Calculated properties

compound	case	method	remark	net Al growth per cycle (400 °C) [atoms/nm²]	net Cu growth per cycle (400 °C) [atoms/nm²]
thermal ALD of CuAl2 on Al/Cu-terminated θ-CuAl2(101) from [CuI]3, then Al(N(CH3)2)3, then H2	doses: 10 Pa for 2 s then 100 Pa for 10 s then 100 Pa for 10 s, with 5 s purges	a mean-field microkinetic model on RPBE//rev-vdW-DF2 (worse than guessing on published processes)	this model missed its lab check; growth may be false or begin too cold, as the functionals may put it too far downhill; growth from the precursor alone may be false; saturation is unsure, as dense layers rebuild the surface; unlimited, CVD-like growth from an endless supply of gas, off the film's composition; the amount may depend on the film's assumed reach	29	43